First-principles data

MgZnO2 in P3m1, +1.5% biaxial strain in the (0001) plane | rigid-ion Morse (force field) | lowest ω_opt(Γ) (< 0 if imaginary) 149.6 cm^-1
tetragonal Pb₂GaNbO₆ in P4/mmm | SevenNet-l3i5 (machine-learned potential) | lowest ω_opt(Γ) (< 0 if imaginary) -157.2 cm^-1
orthorhombic Ta₂NbCN₂ in Imm2 | PET-OMat-S (machine-learned potential) | lowest ω_opt(Γ) (< 0 if imaginary) 144.0 cm^-1
trigonal Cs₂CuInCl₆ in P3̄m1 | PET-OMAD-S (machine-learned potential) | lowest ω_opt(Γ) (< 0 if imaginary) -46.51 cm^-1
ZrTi2N3 in I4/mmm, +2% biaxial strain in the (001) plane | PET-MAD-S 1.6 (machine-learned potential) | lowest ω_opt(Γ) (< 0 if imaginary) 160.5 cm^-1
Heusler AuAgZn₂, ε_biax = +1.6% in the (001) plane | SevenNet-l3i5 (machine-learned potential) | lowest ω_opt(Γ) (< 0 if imaginary) 78.48 cm^-1
trigonal AgInAsCl in P3m1, ε_biax = +1% in the (0001) plane | PET-MAD-S 1.6 (machine-learned potential) | lowest ω_opt(Γ) (< 0 if imaginary) 24.43 cm^-1
BaCdBiF in P4/nmm, +2% uniaxial strain along [001] | r2SCAN | lowest ω_opt(Γ) (< 0 if imaginary) 36.62 cm^-1